DFT results

HSEsol predicts that rutile (titania) has a theoretical direct gap Eg,dir of 3.224 eV. Measurements on it find a smallest direct gap of 3.2 eV (rutile).
revPBE gives rhombohedral perovskite caesium germanium chloride (same cell size and shape as CsGeBr3) a theoretical direct gap Eg,dir of 2.192 eV.